Simulation summary

* Ni9IrGa2 (P4/mmm): r²SCAN minimum Ni–Ga interatomic distance 2.49 angstrom, shortest Ni–Ni bond length 2.51 angstrom, minimum Ni–Ir interatomic distance 2.52 angstrom
* orthorhombic Sr2YCu2NiO7 (#46): r2SCAN+U average Bader volume per Sr atom 16.4 Å^3, average Bader volume per Y atom 11.9 Å^3, average Bader volume per Cu atom 9.6 Å^3, average Bader volume per Ni atom 10.6 Å^3, average Bader volume per O atom 13.3 Å^3